First-principles data

Compound, Symmetry, Method, Result
C₄H₂₂Cl₃O₁₀Pr, "P-1, #2", r2SCAN+rVV10, bulk modulus 28 GPa
GeSe₂O₆, "Pa-3, #205", r2SCAN meta-GGA, mean Bader charge (Ge) 2.60 e; mean Bader charge (Se) 2.14 e; mean Bader charge (O) -1.15 e